DFT (PBE) predicts that the (100) facet of monoclinic ordered Mg0.4Zn0.6O (C2/m) (13.6 Å slab) has a surface energy of 0.95 J/m². MACE-MPA-0 (machine-learned potential) predicts that the (001) surface of MgHf2O5 (Cmcm) (15.7 Å film) has a surface energy of 1.62 J/m².